First-principles data

PBEsol gives an iron-for-gallium substitution (FeGa) (site 4 of 5) in InGa<sub>5</sub>As<sub>6</sub> in Cm, No. 8 (with 10% iron) (remark: doubtful: the moment doesn't fit the electron count, so bands are partly filled on this k-mesh) a cell spin magnetic moment of 4.066 μ_B and a largest on-site spin moment of 3.194 μ_B.
LDA predicts that a nitrogen-for-oxygen substitution (NO) in tetragonal zirconium(IV) oxide (with 12.5% nitrogen) has a cell spin magnetic moment of 1 μ_B and a largest on-site spin moment of 0.824 μ_B.
WC predicts that I_Te (next to 3 V) in WVS₂Te₂ in P3m1, no. 156 (substitution level 1/8) has a cell spin magnetic moment of 1.659 μ_B and a largest on-site spin moment of 0.389 μ_B.
PBE predicts that a neutral chlorine monovacancy (VCl) in NaCl-type caesium chloride (cell size N<sub>atoms</sub> = 32) (remark: doubtful) has a cell spin magnetic moment of 0.990 μ_B.
optB88-vdW gives a titanium-for-gallium substitution (TiGa) in Ga<sub>2</sub>AlN<sub>3</sub> in Imm2, No. 44 (sublattice concentration 1/10) a cell spin magnetic moment of 0.925 μ_B and a largest on-site spin moment of 0.729 μ_B.
LDA predicts that Cl substituting for S (site 2 of 7) in W4S7Te in P3m1 (1 in 21) (remark: doubtful) has a cell spin magnetic moment of 0.267 μ_B and a largest on-site spin moment of 0.049 μ_B.
PBE predicts that a carbon-for-nitrogen substitution (CN) (site 2 of 4) in GeSi<sub>2</sub>N<sub>4</sub> in Cc, No. 9 (with 6.25% carbon) has a cell spin magnetic moment of 1 μ_B and a largest on-site spin moment of 0.353 μ_B.
LDA predicts that a neutral Al vacancy (next to 2 As and 2 P) in GaAl2PAs2 in Cm (36-atom cell) (remark: doubtful: the moment doesn't fit the electron count, so bands are partly filled on this k-mesh) has a cell spin magnetic moment of 1.255 μ_B and a largest on-site spin moment of 0.416 μ_B.
PBEsol predicts that a zinc-for-gallium substitution (ZnGa) (site 1 of 3) in Ga<sub>3</sub>AlP<sub>3</sub>Sb in P3m1, No. 156 (sublattice concentration 1/12) (remark: doubtful: the moment doesn't fit the electron count, so bands are partly filled on this k-mesh) has a cell spin magnetic moment of 0.552 μ_B and a largest on-site spin moment of 0.057 μ_B.
PBE predicts that a germanium-for-phosphorus substitution (GeP) (site 2 of 2) in Al<sub>4</sub>P<sub>3</sub>As in P-4m2, No. 115 (+1.5% biaxial strain in the (001) plane, 1/12 doping) (remark: doubtful) has a cell spin magnetic moment of 0.326 μ_B and a largest on-site spin moment of 0.040 μ_B.
PBEsol gives a tin-for-gallium substitution (SnGa) (site 3 of 3) in GaAlAs<sub>2</sub> in P3m1, No. 156 (sublattice concentration 1/9) (remark: doubtful) a cell spin magnetic moment of 0.353 μ_B and a largest on-site spin moment of 0.039 μ_B.
HSE06 gives a sulfur-for-phosphorus substitution (SP) in K<sub>4</sub>ZnP<sub>2</sub> in R-3m, No. 166 (sublattice concentration 1/8) (remark: doubtful) a cell spin magnetic moment of 1 μ_B.
LDA predicts that an arsenic-for-sulfur substitution (AsS) in BaS<sub>2</sub> (barium disulfide) in C2/c, No. 15 (with 25% arsenic) (remark: doubtful) has a cell spin magnetic moment of 0.129 μ_B and a largest on-site spin moment of 0.029 μ_B.
LDA gives an oxygen-for-nitrogen substitution (ON) (next to 4 Sc) in InSc<sub>2</sub>N<sub>3</sub> in P3m1, No. 156 (with 16.7% oxygen) (remark: doubtful) a cell spin magnetic moment of 0.281 μ_B and a largest on-site spin moment of 0.103 μ_B.
PBE predicts that a neutral cadmium monovacancy (VCd) (next to 3 Se and 1 Te) in Cd<sub>3</sub>SeTe<sub>2</sub> in P3m1, No. 156 (cell size N<sub>atoms</sub> = 24) (remark: doubtful: the moment doesn't fit the electron count, so bands are partly filled on this k-mesh) has a cell spin magnetic moment of 0.831 μ_B and a largest on-site spin moment of 0.079 μ_B.
PBEsol gives a nitrogen-for-oxygen substitution (NO) (next to 2 Nb) in Pb<sub>2</sub>FeNbO<sub>6</sub> in Pmm2, No. 25 (with 8.33% nitrogen) (remark: not the ground state; doubtful: the moment doesn't fit the electron count, so bands are partly filled on this k-mesh) a cell spin magnetic moment of 8.198 μ_B and a largest on-site spin moment of 3.101 μ_B.
r²SCAN gives a neutral titanium monovacancy (VTi) in a sheet of Zr<sub>2</sub>TiSe<sub>6</sub> (cell size N<sub>atoms</sub> = 36) (remark: doubtful: the moment doesn't fit the electron count, so bands are partly filled on this k-mesh) a cell spin magnetic moment of 1.5 μ_B and a largest on-site spin moment of 0.170 μ_B.
LDA predicts that a carbon-for-nitrogen substitution (CN) (next to 4 Ge) in SnGe<sub>5</sub>N<sub>8</sub> in R-3m, No. 166 (sublattice concentration 1/16) (remark: doubtful) has a cell spin magnetic moment of 0.375 μ_B and a largest on-site spin moment of 0.070 μ_B.
PBEsol gives a neutral arsenic monovacancy (VAs) in Ga<sub>2</sub>PAs in P3m1, No. 156 (cell size N<sub>atoms</sub> = 36) (remark: doubtful) a cell spin magnetic moment of 0.240 μ_B and a largest on-site spin moment of 0.020 μ_B.
revPBE gives an iron-for-zinc substitution (FeZn) in MgZnO<sub>2</sub> in R3m, No. 160 (+3% biaxial strain in the (0001) plane (cubic {111}), 1 in 7 substituted) (remark: doubtful: the moment doesn't fit the electron count, so bands are partly filled on this k-mesh) a cell spin magnetic moment of 4.116 μ_B and a largest on-site spin moment of 3.680 μ_B.
SCAN gives a neutral antimony monovacancy (VSb) (next to 3 Al and 1 Ga) in GaAl<sub>2</sub>Sb<sub>3</sub> in P3m1, No. 156 (cell size N<sub>atoms</sub> = 24) (remark: doubtful: the moment doesn't fit the electron count, so bands are partly filled on this k-mesh) a cell spin magnetic moment of 0.876 μ_B and a largest on-site spin moment of 0.057 μ_B.
rSCAN gives a neutral tellurium monovacancy (VTe) in MoSeTe in P-3m1, No. 164 (cell size N<sub>atoms</sub> = 24) (remark: doubtful) a cell spin magnetic moment of 0.109 μ_B and a largest on-site spin moment of 0.040 μ_B.
PBEsol+D3(BJ) predicts that P substituting for O (next to 3 Mg and 3 Zn) in Mg3Zn2O5 in R-3m (1 in 20) (remark: doubtful) has a cell spin magnetic moment of 0.357 μ_B and a largest on-site spin moment of 0.137 μ_B.
PBE gives a nitrogen-for-oxygen substitution (NO) in Ba<sub>2</sub>LaTaO<sub>6</sub> in R-3, No. 148 (with 16.7% nitrogen) a cell spin magnetic moment of 1 μ_B and a largest on-site spin moment of 0.598 μ_B.